First-principles data

Task: estimate the DFT (PBEsol) result for the barium copper silicide Ba2CuSi [R3m].
Answer: resistivity times mean free path, ρλ (along c) 29.15 10⁻¹⁶ Ω m² and Poisson's ratio (Hill average) 0.302

Q: What does DFT (r2SCAN) give for CaCuGeSi2 [I4mm] (cell parameters taken from CaPtGeSi2)?
A: The resistivity times mean free path, ρλ (along c) is 66.66 10⁻¹⁶ Ω m².

Q: What does DFT (r2SCAN) give for the Sr-Mg-Ga compound SrMgGa4 [P6/mmm]?
A: The resistivity times mean free path, ρλ (along c) is 16.39 10⁻¹⁶ Ω m².

Q: What does DFT (PBEsol) give for the Cu-In compound CuIn [P6/mmm]?
A: The resistivity times mean free path, ρλ (along c) is 10.20 10⁻¹⁶ Ω m².

Q: What does DFT (r2SCAN) give for the yttrium gallium silicide YGaSi2 [P4/mmm] (cell parameters taken from YGaAl2)?
A: The resistivity times mean free path, ρλ (along c) is 12.00 10⁻¹⁶ Ω m².

Task: estimate the DFT (r2SCAN) result for the lutetium carbide Lu3C2 [P-3m1].
Answer: resistivity times mean free path, ρλ (along c) 158.7 10⁻¹⁶ Ω m²

Task: estimate the DFT (r2SCAN) result for the Sr-Y-Zn compound SrYZn [P4/nmm].
Answer: resistivity times mean free path, ρλ (along c) 55.64 10⁻¹⁶ Ω m²

Q: What does DFT (PBEsol) give for LaMo2B2N [I4/mmm]?
A: The resistivity times mean free path, ρλ (along c) is 12.11 10⁻¹⁶ Ω m².

Task: estimate the DFT (PBEsol) result for Sc2HfAlN [P4/mmm] (on the lattice of Sc2TiAlN).
Answer: resistivity times mean free path, ρλ (along c) 15.59 10⁻¹⁶ Ω m²

Task: estimate the DFT (PBEsol) result for the Zr-V-W compound ZrVW [P4/nmm] (cell parameters taken from TiVW).
Answer: resistivity times mean free path, ρλ (along c) 10.55 10⁻¹⁶ Ω m²

Q: What does DFT (PBEsol) give for the barium silver germanide BaAgGe [P4/nmm]?
A: The resistivity times mean free path, ρλ (along c) is 79.39 10⁻¹⁶ Ω m².

Q: What does DFT (r2SCAN) give for MgZrAg [P4/nmm]?
A: The resistivity times mean free path, ρλ (along c) is 19.46 10⁻¹⁶ Ω m².

Task: estimate the DFT (r2SCAN) result for the Ta-Mo-Ga compound Ta2MoGa [P4/mmm].
Answer: resistivity times mean free path, ρλ (along c) 13.57 10⁻¹⁶ Ω m²

Task: estimate the DFT (r2SCAN) result for Mg3RhCu2 [P4/mmm].
Answer: resistivity times mean free path, ρλ (along c) 9.927 10⁻¹⁶ Ω m²

Q: What does DFT (r2SCAN) give for MgGa4 [I4/m]?
A: The resistivity times mean free path, ρλ (along c) is 7.203 10⁻¹⁶ Ω m².

Task: estimate the DFT (PBEsol) result for MgLaZn2Cd [I-4m2] (on the lattice of MgLaZn2In).
Answer: resistivity times mean free path, ρλ (along c) 13.50 10⁻¹⁶ Ω m²

Q: What does DFT (PBEsol) give for the silver silicide Ag2Si [R-3m] (cell parameters taken from Li2Si)?
A: The resistivity times mean free path, ρλ (along c) is 21.74 10⁻¹⁶ Ω m².

Q: What does DFT (r2SCAN) give for BaTa2P2 [I4/mmm]?
A: The resistivity times mean free path, ρλ (along c) is 31.42 10⁻¹⁶ Ω m².

Task: estimate the DFT (r2SCAN) result for the Sr-Ag compound Sr2Ag [I4/mmm].
Answer: resistivity times mean free path, ρλ (along c) 17.73 10⁻¹⁶ Ω m²

Q: What does DFT (r2SCAN) give for the lutetium oxide LuO [P63/mmc] (cell parameters taken from ScO)?
A: The resistivity times mean free path, ρλ (along c) is 5.996 10⁻¹⁶ Ω m².

Task: estimate the DFT (PBEsol) result for the barium rhodium arsenide BaRh2As [R-3m] (cell parameters taken from BaRh2Sb) (remark: doubtful).
Answer: resistivity times mean free path, ρλ (along c) 123.6 10⁻¹⁶ Ω m²

Task: estimate the DFT (PBEsol) result for the tungsten nitride WN [Pm-3m] (under biaxial strain of -1% in the (001) plane).
Answer: resistivity times mean free path, ρλ (along c) 10.71 10⁻¹⁶ Ω m², energy relative to the unstrained cell 6.953 meV/atom and mean in-plane stress, positive in tension -10.06 GPa

Q: What does DFT (r2SCAN) give for Cu2In [P4/nmm]?
A: The resistivity times mean free path, ρλ (along c) is 7.916 10⁻¹⁶ Ω m².

Q: What does DFT (PBEsol) give for the Cd-Ag compound Cd5Ag [P4/mmm]?
A: The resistivity times mean free path, ρλ (along c) is 8.248 10⁻¹⁶ Ω m².